Computed values

Formula; Symmetry; Method; Result
BaIn2CrF8; P-1; r²SCAN with spin–orbit coupling; "orbital moment of Cr with magnetisation in the [1 0.80 0.33] direction -0.031 μ_B; orbital moment of Cr with magnetisation in the [−0.58 1 0.13] direction -0.010 μ_B"
monoclinic CuNi; C2/m; r²SCAN with spin–orbit coupling; Ni orbital moment for magnetization along [301] 0.037 μ_B
orthorhombic FeMnSb; Pnma; r²SCAN with spin–orbit coupling; "Mn orbital magnetic moment (spin quantization axis along b) 0.026 μ_B; Fe orbital magnetic moment (spin quantization axis along b) 0.071 μ_B; Sb orbital magnetic moment (spin quantization axis along b) 0.006 μ_B; orbital moment of Mn with magnetisation in the [−0.46 0 1] direction 0.023 μ_B; orbital moment of Fe with magnetisation in the [−0.46 0 1] direction 0.067 μ_B; orbital moment of Sb with magnetisation in the [−0.46 0 1] direction 0.007 μ_B"
monoclinic Cu2FeNi4; C2/m; r²SCAN with spin–orbit coupling; "orbital moment of Fe with magnetisation in the [0.19 0 1] direction 0.056 μ_B; orbital moment of Cu with magnetisation in the [0.19 0 1] direction 0.003 μ_B; orbital moment of Fe with magnetisation in the [1 0 −0.19] direction 0.052 μ_B; orbital moment of Cu with magnetisation in the [1 0 −0.19] direction 0.002 μ_B"
tetragonal FeMgP2Ru; I-4m2; r²SCAN with spin–orbit coupling; "Fe orbital moment for magnetization along [103] 0.013 μ_B; Fe orbital magnetic moment (spin quantization axis along b) 0.045 μ_B"
CuFeS4; P2/m; r²SCAN with spin–orbit coupling; "orbital moment of Cu with magnetisation in the [1 0 −0.23] direction 0.004 μ_B; orbital moment of Fe with magnetisation in the [1 0 −0.23] direction 0.013 μ_B; Cu orbital magnetic moment (spin quantization axis along b) 0.007 μ_B; Fe orbital magnetic moment (spin quantization axis along b) 0.005 μ_B"
monoclinic MnO8Se2; C2/m; r²SCAN with spin–orbit coupling; "Mn orbital magnetic moment (spin quantization axis along b) -0.016 μ_B; orbital moment of Mn with magnetisation in the [0.77 0 1] direction -0.012 μ_B"
KGdS2; R-3m; r²SCAN with spin–orbit coupling; "orbital moment of Gd with magnetisation in the [0.05 0.10 1] direction 0.018 μ_B; Gd orbital moment for magnetization along the a axis 0.017 μ_B"